First-principles data

oxygen vacancy near the a-HfO$_2$/a-In$_3$GaZn$_2$O$_8$ interface, site in the amorphous HfO$_2$ film, 3.3 Å off interface 1, CN = 4 (Hf), electron chemical potential at the a-In$_3$GaZn$_2$O$_8$ VBM, with respect to O$_2$ molecules by r2SCAN (remark: one site in one model; a nearby site is lower; a lower state of another sort isn't counted; includes a wider rearrangement of the stack; not converged with the cell's size; a lower structure may be missing; not checked against measurements) → defect formation energy in charge state +2 0.91 eV